First-principles data

TiN(111), with a full layer of F in the places of the next N, tetrakis(ethylmethylamido)hafnium adsorbed, 0.93 nm² cell by r2SCAN+rVV10 (remark: crowded by its periodic images) -> shortest adsorbate–surface H–Ti distance (H of the adsorbate, Ti of the surface) 3.17 angstrom, net Bader charge of the adsorbed molecule 0.07 e